First-principles data

Task: estimate the PBEsol ΔSCF on r2SCAN+rVV10 geometries result for an S atom (in SH; bonded to H, and to Hf of the surface; accepting 2 H bonds from O) of reacted H2S (split into SH (on Hf) and H (on O)) on (-111) face of monoclinic-phase HfO$_2$ hydroxylated to 2.3 terminal and 2.3 bridging OH nm⁻² with 2.3 coadsorbed H$_2$O nm⁻² (coverage = 0.76/nm2) (remark: not checked against measurements; other products may be lower).
Answer: XPS chemical shift of S 2p3/2 vs. S bonded to 2 H in H$_2$S(g) -3.80 eV

Q: What does HSE06 hybrid DFT give for C on Si's site next to interstitial Li in α-quartz SiO2 (P3221) (in its lowest form at each charge) (remark: not checked against measurements)?
A: The acceptor level (0/-) above E$_v$ is 5.70 eV, the pressure dependence of the (0/-1) level above E$_V$, d(E$_T$ − E$_V$)/dP is 120 meV/GPa and the pressure dependence of the (0/-1) level depth below E$_C$, d(E$_C$ − E$_T$)/dP is -15 meV/GPa.